Within DFT (r2SCAN), NaFeSe2 (C2/c) is found to have a density of 3.99 g/cm³, an energy above competing phases of -18 meV/atom and a cohesive energy of 3.49 eV/atom.
Within r2SCAN+rVV10, orthorhombic sodium lead bismuth telluride (NaPbBiTe3) (Imm2, orthorhombic) is found to have a density of 6.94 g/cm³, an energy above competing phases of 19 meV/atom and a cohesive energy of 2.95 eV/atom.
Within rev-vdW-DF2, monoclinic cesium tantalum chloride (CsTaCl6) (C2/c, monoclinic) is found to have a density of 3.84 g/cm³ and an energy above competing phases of -82 meV/atom.
MnF3 (Fm-3m) was studied in r2SCAN+U, where its density equals 3.26 g/cm³ and its energy above competing phases equals 20 meV/atom. When MnF3 (triclinic, distorted rhombohedral, P-1) is measured, the density is 3.66 g/cm³ (powder, X-ray diffraction).
triclinic MoW2O2Br11 (P-1, triclinic) was studied in r2SCAN+rVV10, where its density equals 5.08 g/cm³, its energy above competing phases equals 16 meV/atom and its cohesive energy equals 3.72 eV/atom.
Within DFT (r2SCAN), hexagonal AlYO3 (P63/mmc, hexagonal) is found to have a density of 4.63 g/cm³, an energy above competing phases of 113 meV/atom and a cohesive energy of 6.77 eV/atom. When AlYO3 (perovskite, Pnma) is measured, the density is 5.35 g/cm³ (from unit-cell volume).
Within DFT-PBE, Zr6FeGa2 (P-62m) is found to have a density of 6.89 g/cm³, an energy above competing phases of -12 meV/atom, a cohesive energy of 5.64 eV/atom and a states at Fermi level of 1.14 per eV per atom.
Within r2SCAN+D4, orthorhombic PIBr2 (Pnma, orthorhombic) is found to have a density of 3.73 g/cm³ and an energy above competing phases of 7 meV/atom.
Within DFT-PBE, MgMnGe (P4/nmm) is found to have a density of 5.15 g/cm³, an energy above competing phases of -1 meV/atom, a cohesive energy of 3.23 eV/atom and a states at Fermi level of 0.37 per eV per atom.
tetragonal YCr4Fe8 intermetallic (I4/mmm, tetragonal) was studied in DFT-PBEsol, where its density equals 8.03 g/cm³ and its states at Fermi level equals 1.28 per eV per atom.
Within DFT-PBE, orthorhombic La2O5C (Ama2, orthorhombic) is found to have a density of 5.24 g/cm³, an energy above competing phases of 20 meV/atom and a cohesive energy of 6.80 eV/atom.
CsBF4 (Pnma) was studied in DFT (r2SCAN), where its density equals 3.44 g/cm³, its energy above competing phases equals -238 meV/atom and its cohesive energy equals 4.99 eV/atom. When CsBF4 (Pnma) is measured, the density is 3.305 g/cm³ (barite type).
Within r2SCAN+U, rhombohedral CoSbF6 (R-3, rhombohedral) is found to have a density of 4.25 g/cm³.
Ba2BiMnO6 (Fm-3m) was studied in DFT (r2SCAN), where its density equals 7.54 g/cm³, its energy above competing phases equals 69 meV/atom, its cohesive energy equals 4.90 eV/atom and its states at Fermi level equals 0.12 per eV per atom.
Within r2SCAN+U, tetragonal cadmium zinc vanadium oxide (CdZnV4O8) (I-4, tetragonal) is found to have a density of 5.38 g/cm³ and an energy above competing phases of 12 meV/atom.
monoclinic cobalt tantalum oxide (Co2Ta4O13) (C2/m, monoclinic) was studied in r2SCAN+U, where its density equals 7.02 g/cm³ and its energy above competing phases equals 56 meV/atom.
LiSr4B3N6 (Im-3m) was studied in DFT (r2SCAN), where its density equals 3.81 g/cm³, its energy above competing phases equals -45 meV/atom and its cohesive energy equals 5.28 eV/atom. As measured, it has a density of 3.797 g/cm³ (cubic, X-ray density).
tetragonal potassium titanium selenide (K4TiSe4) (P-421c, tetragonal) was studied in DFT-PBE, where its density equals 2.76 g/cm³ and its cohesive energy equals 3.37 eV/atom.
cubic lithium palladium silicide (Li2PdSi) (F-43m, cubic) was studied in DFT (r2SCAN), where its density equals 4.78 g/cm³, its cohesive energy equals 3.52 eV/atom and its states at Fermi level equals 0.32 per eV per atom.
monoclinic lithium barium gold carbide (LiBaAuC4) (C2, monoclinic) was studied in DFT (r2SCAN), where its density equals 4.83 g/cm³, its energy above competing phases equals 453 meV/atom and its cohesive energy equals 5.20 eV/atom.
cubic magnesium ruthenium silicide (MgRu2Si) (Fm-3m, cubic) was studied in DFT (r2SCAN), where its density equals 8.03 g/cm³, its cohesive energy equals 5.10 eV/atom and its states at Fermi level equals 0.80 per eV per atom.
trigonal zirconium chloride (ZrCl) (P-3m1, trigonal) was studied in rev-vdW-DF2, where its density equals 4.79 g/cm³, its energy above competing phases equals 50 meV/atom and its states at Fermi level equals 0.70 per eV per atom.
Na3FeO4 (Pmn21) was studied in r2SCAN+U, where its density equals 3.14 g/cm³.
Within DFT (r2SCAN), orthorhombic uranium manganese boride (UMnB4) (Cmmm, orthorhombic) is found to have a density of 9.61 g/cm³, an energy above competing phases of 10 meV/atom, a cohesive energy of 6.13 eV/atom and a states at Fermi level of 0.43 per eV per atom.
Within DFT (r2SCAN), monoclinic K2B2S3O13 (C2, monoclinic) is found to have a density of 2.48 g/cm³, an energy above competing phases of 33 meV/atom and a cohesive energy of 4.86 eV/atom.
hexagonal thallium iron telluride (TlFe3Te3) (P63/m, hexagonal) was studied in DFT-PBE, where its density equals 7.59 g/cm³, its energy above competing phases equals 32 meV/atom, its cohesive energy equals 3.55 eV/atom and its states at Fermi level equals 0.53 per eV per atom.
Within DFT-PBE, monoclinic niobium iridium boride (Nb4IrB4) (C2/m, monoclinic) is found to have a density of 9.44 g/cm³, an energy above competing phases of 29 meV/atom, a cohesive energy of 7.44 eV/atom and a states at Fermi level of 0.35 per eV per atom.
hexagonal rubidium vanadium bromide (RbVBr3) (P63/mmc, hexagonal) was studied in r2SCAN+rVV10, where its density equals 4.28 g/cm³, its energy above competing phases equals -45 meV/atom and its cohesive energy equals 3.65 eV/atom.
monoclinic palladium chloride (Pd5Cl14) (C2/m, monoclinic) was studied in DFT (r2SCAN), where its density equals 3.72 g/cm³, its energy above competing phases equals 43 meV/atom and its cohesive energy equals 2.60 eV/atom.
Within DFT-PBE, rhombohedral lithium scandium sulfide (LiScS2) (R-3m, rhombohedral) is found to have a density of 2.68 g/cm³, an energy above competing phases of -71 meV/atom and a cohesive energy of 4.75 eV/atom.
Within r2SCAN+rVV10, trigonal rubidium oxide (Rb2O) (P-3m1, trigonal) is found to have a density of 3.69 g/cm³ and a cohesive energy of 2.56 eV/atom. Experimentally, Rb2O (Fm-3m) has a cohesive energy of 177.8 kcal/mol (atomization energy per formula unit). Experimentally, Rb2O (cubic, Fm-3m) has a density of 4 g/cm³ (298 K).
Within DFT (r2SCAN), orthorhombic cesium copper zirconium selenide (CsCuZrSe3) (Cmcm, orthorhombic) is found to have a density of 5.37 g/cm³, an energy above competing phases of -76 meV/atom and a cohesive energy of 4.32 eV/atom.